crystal, system, method, remark, result
wurtzite AlN alloyed with Sc at 45.8% of the cation sites, "stress-free, one quasi-random Al26Sc22N48 cell, single domain", DFT-PBEsol, functionals disagree widely, e33 4.01 C/m²
amorphous WO3 with 4.1 OH/nm² (model of the native oxide on W), "reaction MoCl5 → MoCl4* + Cl* at a full inhibitor layer of butylphosphonic acid (bound by BuPO3H2 + OH* → PC4H10O3* + H2O; 1.4 per nm²), 1.46 nm² cell", HSE06-D3(BJ)//r2SCAN+rVV10, not checked against measurements; in the adsorbed product the ligand only bridges to the surface; one patch of a glass that a learned potential made, "ΔE, separated reactants → adsorbed products -0.81 eV"
"one Ir atom on free-standing monolayer 1H-MoS2 with one S vacancy in the top face, under 4% biaxial tensile strain", -, rev-vdW-DF2 on r2SCAN+rVV10 geometries, the same calculation in r2SCAN+rVV10 missed its lab check, "binding strength at the deepest site, measured from the isolated atom (positive if bound) 6.17 eV; transition-state energy for penetration relative to the free atom -3.73 eV; most favorable site energy, adatom on the perfect sheet as reference -2.43 eV; energy at the through-sheet saddle point with respect to an adatom on the defect-free sheet 0.00 eV"
amorphous InGaZnO4 of low density (5.53 g/cm³), "O atom (bonded to 3 In and 1 Zn; 3.71 Å from the defect) at interstitial H (charge -1; as H on metal; nearest metals In at 1.8 Å, In at 2.1 Å, Zn at 2.9 Å, In at 3.4 Å and In at 3.5 Å)", HSE06 on r2SCAN geometries, such values missed their lab check; a learned potential made the glass; usually not the lowest form at this charge, nuclear quadrupole coupling constant C_Q of ¹⁷O 2.91 MHz